crystal & system & method & remark & result \\
\hline
a-InGaZnO$_{4}$ with a surface OH coverage of 6.9 per nm² & reaction SiMe3(NMe2) → SiMe3* + NMe2* (SiMe3(NMe2) = (dimethylamino)trimethylsilane), supercell area 1.16 nm², p$_{gas}$ = 10 Pa & transition-state theory on rev-vdW-DF2//r2SCAN+rVV10 & this method missed its lab check on sticking probabilities; a lower path may exist; one patch of a glass that a learned potential made; the product can fall back, so it assumes a further step that takes 1 s; the slab has a lower form; with estimated vibrations & lg(r$_{net}$ / s⁻¹) per site, competing pathways excluded, T = 150 °C -4.3; lg(r$_{net}$ / s⁻¹) per site, competing pathways excluded, T = 250 °C -4.6; lg(r$_{net}$ / s⁻¹) per site, competing pathways excluded, T = 350 °C -6.4; lg(r$_{net}$ / s⁻¹) per site, competing pathways excluded, T = 450 °C -7.9 \\
amorphous phase of SiO$_{2}$ & one Ar atom, most favorable site in one cell, center to nearest glass atom 3.38 Å before insertion, shortest contact after insertion 3.40 Å for Ar–O, no thermal motion & r2SCAN+rVV10 & a learned potential made the glass & highest harmonic frequency of the guest (host atoms fixed) 70 cm^-1; ω$_{harm}$ of the guest (2nd highest mode, fixed host) 40 cm^-1 \\
reaction Ru(C6H6)(chd)(g) + 6 N2H4(g) → Ru(s) + 12 HCN(g) + 13 H2(g) & chd: 1,3-cyclohexadiene & rev-vdW-DF2 & this method missed its lab check, putting depositions too far uphill & ΔE$_{rxn}$ (electronic) 13.39 eV; Gibbs reaction energy at 200 °C, all gases at 1 bar each -2.51 eV; Gibbs reaction energy at 300 °C, all gases at 1 bar each -5.07 eV; Gibbs reaction energy at 400 °C, all gases at 1 bar each -7.66 eV \\